r2SCAN gives a Ga atom (bonded to 4 O at 1.80 to 1.93 Å) in amorphous InGaZnO4 of low density (5.53 g/cm³) (defect-free, quenched sample 6) (remark: such values missed their lab check; a learned potential made the glass) a nuclear quadrupole coupling constant C_Q of ⁷¹Ga of 23.2 MHz and a quadrupole asymmetry parameter η of 0.48.
LAK on r²SCAN geometries gives a Ga atom (bonded to 4 O; to 5 O without the defect; 2.12 Å from the defect) at an O vacancy (charge 0; the missing O was bonded to 3 Ga; nearest metals Ga at 1.4 Å, Ga at 1.6 Å, Ga at 2.1 Å, Ga at 3.0 Å and Ga at 3.4 Å) in Ga$_2$O$_3$ in the amorphous state (remark: such values missed their lab check; a learned potential made the glass) a nuclear quadrupole coupling constant C_Q of ⁷¹Ga of 24.3 MHz.
LAK on r²SCAN geometries gives a Ga atom (bonded to 5 O; 3.93 Å from the defect) at an O vacancy holding two H (charge 0; as two H on metals; the missing O was bonded to 2 In, 1 Ga and 1 Zn; nearest metals In at 1.6 Å, Ga at 1.8 Å, Zn at 2.7 Å, In at 3.3 Å and Ga at 3.8 Å) in amorphous indium gallium zinc oxide with an atomic ratio of In:Ga:Zn = 1:3:2 (remark: such values missed their lab check; a learned potential made the glass; the structure isn't a minimum in HSE06; includes a lasting rearrangement of the glass; the sign means little, as η is near 1) a nuclear quadrupole coupling constant C_Q of ⁷¹Ga of 20.5 MHz.
r2SCAN predicts that a Ga atom (bonded to 4 O; 2.71 Å from the defect) at interstitial H (charge +1; as a hydroxyl; nearest metals Zn at 2.4 Å, In at 2.6 Å, Zn at 2.6 Å, Ga at 2.7 Å and In at 2.8 Å) in amorphous indium gallium zinc oxide with an atomic ratio of In:Ga:Zn = 2:1:1 (remark: such values missed their lab check; a learned potential made the glass; includes a lasting rearrangement of the glass; the sign means little, as η is near 1) has a nuclear quadrupole coupling constant C_Q of ⁷¹Ga of -9.6 MHz and a quadrupole asymmetry parameter η of 0.95.